Ge(111), with one H on each top Ge atom, etch step (*Ge)SiBr3 + HF(g) → *GeH + SiBr3F(g) (HF breaking the last Si-Ge back bond), 1.25 nm² cell by r2SCAN+rVV10 (remark: this method missed its lab check on barriers) -> forward barrier from the adsorbed state 1.84 eV, energy of the transition state with respect to the infinitely separated reactants 1.60 eV, reverse barrier from the adsorbed products 2.61 eV
amorphous Ga-Zn oxide (Ga:Zn = 5:1), O atom (bonded to 3 Ga; 3.15 Å from the defect) at an O vacancy holding one H (charge +1; as H on metal; the missing O was bonded to 2 Ga and 1 Zn; nearest metals Ga at 2.0 Å, Ga at 2.0 Å, Zn at 2.6 Å, Ga at 3.1 Å and Ga at 3.3 Å) by HSE06 on r2SCAN geometries (remark: such values missed their lab check; a learned potential made the glass) -> oxygen-17 quadrupolar coupling C_Q 4.51 MHz
monoclinic HfO2 (P21/c), Ta on Hf's site next to interstitial H, charge +1, spin 1/2, about C1 symmetry, nucleus: H with 1 O at 0.98 Å and 1 Ta at 2.35 Å, part of the defect, 2.35 Å from the atom with the most spin by r2SCAN on HSE06 geometries (remark: this charge is never the stable one) -> isotropic hyperfine constant a of the ¹H nucleus 21.8 MHz, axial component b of the ¹H hyperfine tensor (with A∥ = a + 2b) 4.60 MHz, spin density integrated over the atom's Voronoi cell 0.021 electrons
non-crystalline Ga₂O₃, Ga atom (bonded to 5 O; 3.62 Å from the defect) at interstitial H (charge -1; as H on metal; nearest metals Ga at 1.7 Å, Ga at 1.8 Å, Ga at 2.6 Å, Ga at 2.9 Å and Ga at 3.2 Å) by DFT (r2SCAN) (remark: such values missed their lab check; a learned potential made the glass; usually not the lowest form at this charge) -> NQCC C_Q for Ga-71 19.8 MHz, EFG tensor asymmetry 0.63
Si(111) slab bearing a single chemisorbed OH on every top-layer atom, band of the Mo-Cl stretch of Cl bonded to Mo (mixed with the torsion of OH bonded to Si; skeletal bend at Mo bonded to Cl and three O; one mode per cell) at the reacting site after the step O-H* + MoO2Cl2 → O-MoO2Cl* + HCl, A_cell = 1.2 nm² by DFT-PBEsol (remark: not checked against measurements; an idealized termination; the product may have lower forms) -> out-of-plane IR intensity per cell 13 km/mol
GaP (space group F-43m) doped with 7.7×10²⁰ cm⁻³ Sn occupying 3.12% of the Ga sublattice, neutral dopants arranged periodically, fixed undoped r2SCAN cell, without spin-orbit interaction by TASK on r2SCAN geometries (remark: not checked against measurements) -> conduction band edge shift ΔEc on doping (lowest split level) -0.109 eV, spectral weight of the lowest level of the split conduction band edge 82 %, conduction band edge shift ΔEc on doping (second-lowest split level) 0.057 eV, spectral weight of the second-lowest sublevel of the split CBM 7 %, ΔE on doping (3rd-lowest sublevel of the split CB edge) 0.243 eV, w3 of the split conduction band minimum 9 %
wurtzite aluminum nitride, O_N-S_N pair, charge +1, spin 1/2, about C1 symmetry, nucleus: O with 4 Al at 1.87 to 2.04 Å, part of the defect, 1.97 Å from the atom with the most spin by hybrid DFT (HSE06) (remark: this charge is never the stable one) -> ¹⁷O isotropic hyperfine coupling constant -184 MHz, electron–nuclear dipolar coupling constant T for ¹⁷O (A∥ = A_iso + 2T) -10.7 MHz, nuclear quadrupole coupling constant of ¹⁷O 1.15 MHz, asymmetry parameter of the electric-field-gradient (EFG) tensor 0.73, spin density integrated over the atom's Voronoi cell 0.094 electrons, net s-electron spin within the atom's projector augmented-wave sphere 0.019 electrons
a 4-layer stack of GaSe in AbbA CaaC AbbA BccB stacking, sites lettered from the bottom, anions in capitals by r2SCAN+rVV10 (remark: not checked against measurements) -> wavefunction weight on layer 1 from the bottom at the conduction band edge Ec 20 %, wavefunction weight on layer 2 from the bottom at the conduction band edge Ec 32 %, wavefunction weight on layer 3 from the bottom at the conduction band edge Ec 31 %, wavefunction weight on layer 4 from the bottom at the conduction band edge Ec 18 %
amorphous InZnO_x (In/Zn = 1/5), O atom (neighbours Zn at 1.96 Å (which has 4 O), Zn at 1.97 Å (4 O), Zn at 2.09 Å (5 O), In at 2.10 Å (5 O)), pristine structure from quench run 4, 1 eV line broadening, absolute energy scale set by the measured peak of ZnO by LAK with a full core hole on r2SCAN geometries (remark: such values missed their lab check; a learned potential made the glass) -> O K-edge XANES onset energy at σ = 0.25 Mb 531.66 eV, center of gravity of the O K-edge absorption from 528 to 548 eV 538.85 eV, energy of the 1st of 4 peaks in the oxygen K-edge X-ray absorption spectrum 534.3 eV, O K-edge absorption peak energy (2nd of 4 peaks) 538.0 eV, energy of the 3rd of 4 absorption maxima at the oxygen K edge 542.1 eV, O K-edge XAS peak position (4th of 4 peaks) 546.0 eV
substitutional Cu on the Si site at the CSL interface of B20-type CoSi(001) against O-terminated α-quartz SiO₂(0001), solute coverage 1 atom per 1.54 nm², 8:7 coincidence cell, 0° rotation, SiO₂ strained 2.9% and 1.8% by DFT-PBEsol (remark: not checked against measurements; an idealized interface, with no sites tried inside the SiO2; the partner has distorted; the host has moments that may be an artifact; the interface was relaxed in a higher electronic state) -> ΔE_seg for the lowest-energy segregation site, bulk CoSi substitutional reference (negative = attractive) -0.78 eV
cubic ordered In₀.₂₅Al₀.₇₅P (P4̄3m), Ce_In, ordered alloy, at the chemical-potential limit that minimizes the defect formation energy, μ_Ce = -2.81 eV and μ_In = 0 eV referenced to the elements by r2SCAN with HSE06 band edges (remark: not converged with the cell's size; not checked against measurements) -> defect formation energy at the valence band maximum (q = +2) 2.31 eV, defect formation energy at the valence band maximum (q = -1) 5.31 eV
Ru(0001) with one hcp-bound O atom per four top-layer Ru atoms (2×2 periodicity), Ru atom (bonded to H and 5 C, and to O and 3 Ru of the surface) of intact adsorbed (benzene)(1,3-cyclohexadiene)ruthenium, adsorption density 0.99 nm⁻² by PBEsol ΔSCF on r2SCAN+rVV10 geometries (remark: not checked against measurements; partly dissociated, with a bond stretched by over 18%; at best metastable, as a reacted form is lower; less sure for a transition metal in a compound) -> core-level Ru 3d5/2 binding-energy shift (relative to Ru bonded to 10 C in gaseous Ru(C6H6)(chd), after adding the adsorbate-free surface's work function) -0.37 eV
β-Si3N4(0001) with 6.0 F and 6.0 NH per nm², etch step (*N)2SiF2 + COF2(g) → (*N)SiF3 + *N(COF) (COF2 breaking the Si-N back bond; once the site has reacted with 1 HF; the site also has a dative bond to *NH2), 1.50 nm² cell by r2SCAN+rVV10 -> change Δp in the outward component of the cell's electric dipole moment from the starting surface to the activated complex -0.37 e Å, dipole change Δμ per cell along the outward surface normal (adsorbed-product state minus starting surface) -0.40 e Å
reaction ScCp2Cl* → ScCpCl* + (Cp)* on Al/Sc-terminated Al3Sc(111) precovered with 2.5 (Cp) per nm², lateral cell area: 2.03 nm² by RPBE//rev-vdW-DF2 (remark: the path may rise further; a lower path may have been missed; only an estimate, as no saddle converged; DFT didn't follow the whole path) -> ETS relative to the gas-phase reactant 1.96 eV
Ti2CN (I41/amd), Be on Ti's site, an ordered alloy by DFT (r2SCAN) -> Be Bader charge 1.72 e, Be magnetic moment 0 Bohr magnetons, relaxation volume -2.3 Å³, d_min(Be-N) 1.76 angstrom, d_min(Be-C) 1.86 angstrom
elementary step cyclo[CCHCHCHCH]* → cyclo[CCCHCHCH]* + H* on η2-phase CuAl(001) with mixed Al/Cu termination (lattice setting b < c < a) by harmonic transition-state theory on rev-vdW-DF2 (remark: this method missed its lab check on barriers) -> log10 k_fwd (s⁻¹) at 200 °C -4.1, log10 k_fwd (s⁻¹) at 300 °C -1.1, log10 k_fwd (s⁻¹) at 400 °C 1.0, log10 of the reverse rate coefficient in s⁻¹ per surface site at 300 °C, for unit coverages of the reacting species 1.2